According to HSE06, O on C's site next to a vacancy of C in 4H-SiC (P63mc) (in the lowest form on its migration path) (remark: a rival form or path lies close; not checked against measurements) has a relaxation volume (charge +2, Fermi level at the valence band top) of -2.0 Å³ and a relaxation volume (charge +2, Fermi level at the conduction band bottom) of -1.3 Å³.
At the HSE06 level, the point defect Ru_C in cubic C (Fd-3m, No. 227) (lowest-energy structure taken separately for each charge) shows a relaxation volume (charge +1, Fermi level at the valence band top) of 12.2 Å³, a relaxation volume (charge +1, Fermi level at the conduction band bottom) of 13.0 Å³, a slope of the formation energy with tensile biaxial strain in the (001) plane (charge +1, Fermi level at the valence band top, minimum over orientations) of -657 meV/%, a slope of the formation energy with tensile biaxial strain in the (001) plane (charge +1, Fermi level at the valence band top, maximum over orientations) of -571 meV/%, a slope of the formation energy with tensile strain under uniaxial stress along [110] (charge +1, Fermi level at the valence band top, minimum over orientations) of -325 meV/% and a slope of the formation energy with tensile strain under uniaxial stress along [110] (charge +1, Fermi level at the valence band top, maximum over orientations) of -283 meV/%.
At the DD-r²SCAN level, the point defect Ti_Si in orthorhombic Si2N2O (Cmc2_1, No. 36) (lowest-energy structure taken separately for each charge) (remark: not checked against measurements) shows a relaxation volume (charge -1, Fermi level at the valence band top) of 13.2 Å³ and a relaxation volume (charge -1, Fermi level at the conduction band bottom) of 3.1 Å³.
At the r²SCAN (VASP) level, substitutional As solute on the Al site at a coherent (111) twin boundary in cubic Al (Fm-3m, No. 225) shows a relaxation volume (far from the fault) of 2.9 Å³.
According to DD-r²SCAN, Mg on Si's site next to a vacancy of N in beta-Si3N4 (P63/m) (in its lowest form at each charge) (remark: not checked against measurements) has a relaxation volume (charge -2, Fermi level at the valence band top) of 7.2 Å³ and a relaxation volume (charge -2, Fermi level at the conduction band bottom) of 2.7 Å³.
At the r²SCAN level, the (F_O + Na_Mg) complex in MgO (lowest-energy structure taken separately for each charge) (remark: not checked against measurements) shows a relaxation volume (charge 0) of 5.4 Å³, a slope of the formation energy with tensile biaxial strain in the (001) plane (charge 0, minimum over orientations) of -103 meV/%, a slope of the formation energy with tensile biaxial strain in the (001) plane (charge 0, maximum over orientations) of -65 meV/%, a slope of the formation energy with tensile strain under uniaxial stress along [110] (charge 0, minimum over orientations) of -49 meV/% and a slope of the formation energy with tensile strain under uniaxial stress along [110] (charge 0, maximum over orientations) of -31 meV/%.
At the DD-r²SCAN level, the (C_Al + C_Al) complex in sapphire (Al2O3) (lowest-energy structure taken separately for each charge) (remark: not checked against measurements) shows a relaxation volume (charge +4, Fermi level at the valence band top) of 7.5 Å³ and a relaxation volume (charge +4, Fermi level at the conduction band bottom) of 39.7 Å³.
According to DD-r²SCAN, N on O's site next to interstitial Li in monoclinic HfO2 (P21/c) (in its lowest form at each charge) (remark: not checked against measurements) has a relaxation volume (charge 0) of 4.9 Å³, a slope of the formation energy with tensile biaxial strain in the (001) plane (charge 0) of -74 meV/% and a slope of the formation energy with tensile strain under uniaxial stress along [100] (charge 0) of -62 meV/%.
According to r²SCAN, In on Zn's site in InGaZnO4 (P2/m) (with its cations ordered, in its lowest form at each charge) (remark: not checked against measurements) has a relaxation volume (charge +1, Fermi level at the valence band top) of 9.2 Å³, a relaxation volume (charge +1, Fermi level at the conduction band bottom) of 12.3 Å³, a slope of the formation energy with tensile biaxial strain in the (001) plane (charge +1, Fermi level at the valence band top) of 5 meV/% and a slope of the formation energy with tensile strain under uniaxial stress along [100] (charge +1, Fermi level at the valence band top) of -12 meV/%.
According to r²SCAN, Co on Al's site in wurtzite AlN (P63mc) (in its lowest form at each charge) (remark: not checked against measurements) has a relaxation volume (charge -1, Fermi level at the valence band top) of 3.7 Å³, a relaxation volume (charge -1, Fermi level at the conduction band bottom) of -3.0 Å³, a slope of the formation energy with tensile biaxial strain in the (001) plane (charge -1, Fermi level at the valence band top) of -175 meV/% and a slope of the formation energy with tensile strain under uniaxial stress along [100] (charge -1, Fermi level at the valence band top) of -62 meV/%.
At the RPBE level, the point defect Nb_Co in fluorite-type CoSi2 (Fm-3m, No. 225) (remark: not checked against measurements) shows a relaxation volume of 13.2 Å³, a slope of the formation energy with tensile biaxial strain in the (001) plane (minimum over orientations) of -340 meV/%, a slope of the formation energy with tensile biaxial strain in the (001) plane (maximum over orientations) of 12 meV/%, a slope of the formation energy with tensile strain under uniaxial stress along [100] (minimum over orientations) of -104 meV/% and a slope of the formation energy with tensile strain under uniaxial stress along [100] (maximum over orientations) of 112 meV/%.
At the PBEsol level, the point defect Pd_i in GaN (ground-state configuration along the migration path) (remark: not checked against measurements) shows a relaxation volume (charge 0) of 20.4 Å³.